{"compound": "EtSH adsorbed on Ru(0001), with a full layer of H in fcc hollows", "system": "coverage 0.99 per nm², intact", "method": "r²SCAN+rVV10", "shortest bond from adsorbate S to surface Ru [Å]": 3.18}
{"compound": "TiN(001)–amorphous Al2O3–TiN(001) junction with O added at an areal density of 5.2 nm⁻²", "system": "O atom (bonded to 2 Al at 1.83 to 1.89 Å and 1 La at 2.39 Å; bonded to the added La; 4.2 Å into the amorphous Al2O3 from the electrode's outer plane) at La on Al's site (3.6 Å into the amorphous Al2O3 from the electrode's outer plane) in a stack", "method": "r²SCAN ΔSCF", "remark": "atoms' shifts narrowly missed their lab check; one small model of the interface; the stack has a lower, rebuilt form; includes a wider rearrangement of the stack; atoms move off their sites", "core-level O 1s binding-energy shift (relative to the same atom without the defect) [eV]": -0.21}
{"compound": "GaAs:Be (F-43m, N_Be = 8.1×10²⁰ cm⁻³, 3.7% of Ga sites)", "system": "periodically doped with neutral impurities, r2SCAN cell parameters from before doping, excluding SOC", "method": "HSE06 on r²SCAN geometries", "remark": "not checked against measurements", "dopant scattering potential for holes (rms matrix element times cell volume, between states 0.64 Å⁻¹ apart and 0.34 eV from the band edge) [eV Å³]": 12}
{"compound": "wurtzite AlN co-doped with Be (12.5% of cation sites) and Zr (12.5% of cation sites)", "system": "cell and ions relaxed to zero stress, single Al36Be6Zr6N48 SQS cell", "method": "HSE06", "remark": "not checked against measurements", "lattice constant a [Å]": 3.158, "lattice constant c [Å]": 4.916}
{"compound": "low quartz (SiO2)", "system": "C_Si-C_O pair, charge state 0, C1 symmetry", "method": "r2SCAN", "bond length C-C (at the defect) [Å]": 1.361, "mean distance from C to 2 O neighbours (for the defect's C nearest to O) [Å]": 1.333, "net spin moment [μB]": 0}
{"compound": "chlorinated monoclinic HfO2(-111), with 2.3 terminal Cl and 6.9 bridging Cl per nm²", "system": "etch step *HfCl2 + *O + HF(g) + H2O(g) → *HfCl2-F + *O-H + H2O(g) (HF splitting its H-F bond over HfCl2 and O, with H2O as the proton's relay), at a site where one Hf atom starts bonded to O at 1.98, O at 2.03, O at 2.06, O at 2.17, O at 2.31, Cl at 2.42, Cl at 2.73 Å, 1.31 nm² cell", "method": "r²SCAN+rVV10", "remark": "not checked against measurements; a better way to the gas may need less; includes the strain of a crowded layer", "desorption energy of the gaseous product [eV]": 0.74}
{"compound": "conversion of H2O2 and SiH2(OH)(AsH2) to H2O and SiH2(OH)(OAsH2) in an aqueous medium", "system": "in pure water, 1 M undissociated molecules, continuum solvation only", "method": "LC-ωPBE-D3(BJ)/SMD//B3LYP-D4", "remark": "checked against only a few measurements", "Gibbs energy of reaction at 25 °C [kJ/mol]": -379.4}
{"compound": "gas-phase dissociative electron attachment e⁻ + SiMe3(SMe) → SiMe2(SMe) + CH3⁻", "method": "PBE0-D3(BJ)//ωB97X-D3(BJ)", "remark": "not checked against measurements", "thermochemical threshold energy at 0 K [eV]": 3.77}